Calculated properties

- BiSb3Se6 in P21/m: r²SCAN+rVV10 shear modulus G 10 GPa, modulus of elasticity in tension 26 GPa